Calculated properties

Calculations on stephanite (Ag5SbS4) with r2SCAN+rVV10 yield a ΔHf of -0.17 eV/atom. Calculations on MgNaSb (P4/nmm) with r2SCAN yield a largest principal value of the lattice thermal conductivity tensor at 300 K from r²SCAN with van der Waals interactions of 2.82 W/m·K. Calculations on ilmenite-type NbLiO3 (R-3) with r2SCAN yield a highest principal lattice thermal conductivity (LTC) at 300 K from an r2SCAN phonon BTE calculation of 3.18 W/m·K. Calculations on Zn3Th (P6_3/mmc) with r2SCAN yield a bulk modulus B of 90 GPa. Calculations on TaKS5(1 0 -1) surface (P2_1/c) with r2SCAN yield a surface energy per unit area of 0.16 J/m². With r2SCAN+rVV10, we obtain for AlReGe (P4/nmm) a bulk modulus B of 210 GPa. With r2SCAN, we obtain for FeSrSbO5 (Pbam) a calculated density of 5.43 g/cm³, a formation energy with respect to competing phases of 77 meV atom⁻¹ and an E_coh of 4.96 eV/atom. With Boltzmann equation in the hybrid HSE06, we obtain for AlCdSbSe (R3m) a coherence (tunnelling) conductivity normalised to total κL at 300 K (HSE06 + BTE) of 0.71 %, a lattice thermal conductivity anisotropy ratio κ_max/κ_min at 300 K (BTE, HSE06) of 1.20, a lowest principal lattice thermal conductivity (LTC) at 300 K from an HSE06 phonon BTE calculation of 7.97 W/m·K, a mean ratio of phonon linewidth to phonon frequency at 300 K from the Boltzmann equation with HSE06 force constants of 0.94 %, an average κL at 300 K (HSE06, BTE) of 9.01 W/m·K and a directionally averaged HSE06 κL at 300 K with 20 nm grains of 2.36 W/m·K. Calculations on inverse spinel Fe2NiO4 (Imma) (gap: HSE06, wavelength: 202, period: 105, width: 31, height: 157) with Meep, on r2SCAN+U with the gap of HSE06 yield a wire-grid polarizer extinction ratio at 202 nm of 34.4 dB and a 202 nm transmittance as a wire-grid polarizer of 29 %. With r2SCAN+rVV10, we obtain for HfP2S6 (Fdd2) a ΔHf of -0.78 eV/atom. With Meep, on r2SCAN, we obtain for Sn4FeMn (I422) a wire-grid polarizer extinction ratio at 365 nm of 36.2 dB and a 365 nm transmittance as a wire-grid polarizer of 70 %. Calculations on Ca4Bi2O (I4/mmm) with r2SCAN+rVV10 yield a lowest Γ-point optical vibrational wavenumber of 63 cm^-1 and a highest zone-centre vibrational frequency including the LO shift of 374 cm^-1. With r2SCAN, we obtain for the (110) surface of Al2SbP (P-4m2) a surface energy per unit area of 0.92 J/m². Calculations on MoYN2 (P-1) (temperature: 300) with Boltzmann equation in r2SCAN yield a mean phonon thermal conductivity at 300 K calculated with the r2SCAN functional of 16.37 W/m·K, a lowest directional κL at 300 K (r2SCAN, phonon BTE) of 13.38 W/m·K, a r2SCAN Boltzmann-transport lattice thermal conductivity anisotropy (highest/lowest direction) at 300 K of 1.42, a r2SCAN BTE mode-averaged phonon linewidth normalized by frequency at 300 K of 0.60 % and a wave-like tunneling fraction of the lattice thermal conductivity at 300 K from the Boltzmann transport equation with r2SCAN of 1.00 %. Calculations on Al5Te4Se4(2 1 0) surface (F-43m) with r2SCAN yield a surface energy per unit area of 0.14 J/m². Calculations on VHfO4 (C2/m) with Boltzmann equation in r2SCAN+U yield a coherence fraction κC/κL at 300 K (r2SCAN+U, BTE) of 4.35 % and a mean phonon Γ/ω at 300 K (r2SCAN+U BTE) of 2.28 %.